## I$_2$Zn in P-3m1
r²SCAN+rVV10 results
computed band gap: 2.30 eV
experiment: I2Zn (I41/acd): band gap = 4.75 eV

## CuHfTa in I4mm
r2SCAN results
resistivity times mean free path, ρλ (in the basal plane): 8.593 10⁻¹⁶ Ω m²
resistivity times mean free path, ρλ (along c): 10.66 10⁻¹⁶ Ω m²